PBE0-D3(BJ)//ωB97X-D3(BJ) gives the gas-phase ion-pair formation e⁻ + LaH(tBu)2 → La(tBu)2⁺ + H⁻ + e⁻ (remark: not checked against measurements) a thermochemical threshold energy at 0 K of 6.72 eV.
B2GP-PLYP-D3(BJ)//ωB97X-D3(BJ) predicts that the gas-phase dissociative ionization e⁻ + AlMe2(NC4H8) → AlMe2⁺ + NC4H8 + 2 e⁻ (ligand: pyrrolidino) (remark: not checked against measurements) has a thermochemical threshold energy at 0 K of 10.15 eV.